[r2SCAN] amorphous InGaZnO4 (cooled at 270 K/ps), Ga atom (bonded to 4 O; 2.34 Å from the defect) at interstitial H (charge +1; as a hydroxyl; nearest metals Ga at 2.3 Å, Ga at 2.5 Å, In at 3.2 Å, Ga at 3.4 Å and In at 3.5 Å) (remark: not checked against measurements; a learned potential made the glass; includes a lasting rearrangement of the glass; without the cell's charged background, about 0.2 eV higher per unit of positive charge; with the core hole its sign may differ): initial-state Ga 1s core-level binding energy shift relative to the Ga average in the defect-free film = 0.49 eV, initial-state gallium 1s core-electron binding energy minus that of the same atom without the defect = 0.32 eV
[r2SCAN] gallium zinc oxide (amorphous, 5 Ga per 1 Zn), Ga atom (bonded to 5 O; 2.79 Å from the defect) at interstitial H (charge +1; as a hydroxyl; nearest metals Ga at 2.4 Å, Ga at 2.6 Å, Ga at 2.6 Å, Ga at 2.8 Å and Ga at 3.4 Å) (remark: not checked against measurements; a learned potential made the glass; includes a lasting rearrangement of the glass; without the cell's charged background, about 0.2 eV higher per unit of positive charge; with the core hole its sign may differ): initial-state Ga 1s core-level binding energy shift relative to the Ga average in the defect-free film = -0.43 eV, initial-state gallium 1s core-electron binding energy minus that of the same atom without the defect = -0.05 eV
[r2SCAN] indium gallium oxide (amorphous, 1 In per 1 Ga), Ga atom (bonded to 5 O; to 4 O without the defect; 3.80 Å from the defect) at interstitial H (charge -1; as a hydroxyl; nearest metals In at 2.4 Å, In at 2.5 Å, Ga at 2.8 Å, In at 2.9 Å and In at 3.0 Å) (remark: not checked against measurements; a learned potential made the glass; it may ionize in a larger cell; metals trap two of the electrons, and in HSE06 such forms are almost never as stable as charge +1; includes a lasting rearrangement of the glass; without the cell's charged background, about 0.2 eV higher per unit of positive charge; with the core hole its sign may differ): initial-state Ga 1s core-level binding energy shift relative to the Ga average in the defect-free film = 0.07 eV, initial-state gallium 1s core-electron binding energy minus that of the same atom without the defect = -0.21 eV
[r2SCAN] glassy Ga2O3, Ga atom (bonded to 4 O; 3.16 Å from the defect) at an O vacancy (charge 0; the missing O was bonded to 3 Ga; nearest metals Ga at 1.3 Å, Ga at 1.7 Å, Ga at 3.0 Å, Ga at 3.2 Å and Ga at 3.3 Å) (remark: not checked against measurements; a learned potential made the glass; includes a lasting rearrangement of the glass; with the core hole its sign may differ): initial-state Ga 1s core-level binding energy shift relative to the Ga average in the defect-free film = 0.26 eV, initial-state gallium 1s core-electron binding energy minus that of the same atom without the defect = -0.01 eV
[r2SCAN] amorphous 2:1:2 indium-gallium-zinc oxide, Ga atom (bonded to 4 O; 2.34 Å from the defect) at interstitial H (charge +1; as a hydroxyl; nearest metals Ga at 2.3 Å, Zn at 2.5 Å, In at 2.5 Å, Ga at 2.6 Å and Zn at 2.9 Å) (remark: not checked against measurements; a learned potential made the glass; without the cell's charged background, about 0.2 eV higher per unit of positive charge; with the core hole its sign may differ): initial-state Ga 1s core-level binding energy shift relative to the Ga average in the defect-free film = 0.11 eV, initial-state gallium 1s core-electron binding energy minus that of the same atom without the defect = 0.13 eV
[r2SCAN] amorphous 1:1:2 indium-gallium-zinc oxide, Ga atom (bonded to 4 O; 2.37 Å from the defect) at interstitial H (charge -1; as a hydroxyl; nearest metals Ga at 2.4 Å, In at 2.7 Å, In at 2.8 Å, Zn at 3.0 Å and In at 3.0 Å) (remark: not checked against measurements; a learned potential made the glass; it may ionize in a larger cell; metals trap two of the electrons, and in HSE06 such forms are almost never as stable as charge +1; includes a lasting rearrangement of the glass; without the cell's charged background, about 0.2 eV higher per unit of positive charge; with the core hole its sign may differ): initial-state Ga 1s core-level binding energy shift relative to the Ga average in the defect-free film = 0.19 eV, initial-state gallium 1s core-electron binding energy minus that of the same atom without the defect = 0.04 eV
[r2SCAN] amorphous Ga-Zn oxide (Ga:Zn = 1:5), Ga atom (bonded to 4 O; 3.99 Å from the defect) at an O vacancy holding one H (charge -1; as H on metal; the missing O was bonded to 1 Ga and 3 Zn; nearest metals Zn at 1.4 Å, Zn at 1.9 Å, Zn at 2.0 Å, Ga at 2.3 Å and Zn at 3.3 Å) (remark: not checked against measurements; a learned potential made the glass; it may ionize in a larger cell; metals trap two of the electrons, and in HSE06 such forms are almost never as stable as charge +1; without the cell's charged background, about 0.2 eV higher per unit of positive charge; with the core hole its sign may differ): initial-state Ga 1s core-level binding energy shift relative to the Ga average in the defect-free film = 0.44 eV, initial-state gallium 1s core-electron binding energy minus that of the same atom without the defect = -0.09 eV
[r2SCAN] amorphous 2:1:1 indium-gallium-zinc oxide, Ga atom (bonded to 6 O; 3.99 Å from the defect) at an O vacancy holding one H (charge -1; as H on metal; the missing O was bonded to 3 In and 1 Zn; nearest metals Zn at 1.9 Å, In at 2.2 Å, In at 2.2 Å, In at 2.8 Å and Zn at 3.5 Å) (remark: not checked against measurements; a learned potential made the glass; it may ionize in a larger cell; metals trap two of the electrons, and in HSE06 such forms are almost never as stable as charge +1; without the cell's charged background, about 0.2 eV higher per unit of positive charge; with the core hole its sign may differ): initial-state Ga 1s core-level binding energy shift relative to the Ga average in the defect-free film = 0.02 eV, initial-state gallium 1s core-electron binding energy minus that of the same atom without the defect = 0.14 eV